{"formula": "tetragonal P42/nmc phase of HfO₂ in which yttrium replaces 12.5% of the cations, filling consecutive cation planes normal to the polar phase's b axis one at a time, and 3.12% of the oxygen atoms are removed for charge balance", "case": "Hf₂₈Y₄O₆₂ periodic cell, no epitaxial constraint, relaxed lattice", "xc": "r2SCAN+rVV10", "remark": "the tetragonal cell is distorted, and is tetragonal only on average", "mean Born effective charge of Y [e]": 3.98, "mean Born effective charge of Hf [e]": 5.17, "mean Born effective charge of O [e]": -2.59}